Within r²SCAN+rVV10 on rescaled rev-vdW-DF2 geometries, subsurface interstitial H under the Ni-terminated δ-Ni2Si(100) surface (axes b < a < c, 1.9 H atoms/nm², most stable site up to 2.15 Å deep) (remark: the same calculation in rev-vdW-DF2 missed its lab check on pure metals) is found to have an energy relative to H on the surface of 0.90 eV.
Within BEEF-vdW on rescaled rev-vdW-DF2 geometries, an interstitial H atom beneath the RuAl(100) surface with Al termination (7 H* per cell, areal density 9.8 nm⁻², weakest-binding one moved to its minimum-energy site 2.15–4.3 Å under the surface, other H* staying adsorbed) (remark: the same calculation in rev-vdW-DF2 missed its lab check on pure metals) is found to have an energy relative to H on the surface of 0.76 eV.
Within r²SCAN+rVV10 on rescaled rev-vdW-DF2 geometries, subsurface interstitial H under the Ru/Si-terminated CsCl-type RuSi(110) surface (the most weakly bound atom of an adsorbed layer of 9.6 H atoms/nm² (7 per cell), with the others left on the surface, most stable site up to 2.15 Å deep) (remark: the same calculation in rev-vdW-DF2 missed its lab check on pure metals) is found to have an energy relative to H on the surface of 1.36 eV.
subsurface H interstitial at the Si-terminated C54 TiSi2(111) surface (axes a < b < c, the most weakly bound atom of an adsorbed layer of 10.3 H atoms/nm² (7 per cell), with the others left on the surface, most stable site 2.15 to 4.3 Å deep) was studied in rev-vdW-DF2 (remark: this method missed its lab check on pure metals; the clean surface is partly reconstructed; the layer reconstructs the surface, and other reconstructions may be lower), where its energy relative to H on the surface equals 0.59 eV.
Within RPBE on rescaled rev-vdW-DF2 geometries, subsurface H_i in Ir(111) (9 H* per cell, areal density 15.5 nm⁻², weakest-binding one moved to its minimum-energy site 2.15–4.3 Å under the surface, other H* staying adsorbed) (remark: the same calculation in rev-vdW-DF2 missed its lab check on pure metals) is found to have an energy relative to H on the surface of 1.25 eV.
Within RPBE on rescaled rev-vdW-DF2 geometries, an interstitial H atom beneath the NiSi2(111) surface with Si termination (most favorable subsurface site in the top 2.58 Å for the most weakly adsorbed atom at a coverage of 9.8 H atoms per nm² (5 per supercell), the rest left on the surface) (remark: the same calculation in rev-vdW-DF2 missed its lab check on pure metals) is found to have an energy relative to H on the surface of 1.04 eV.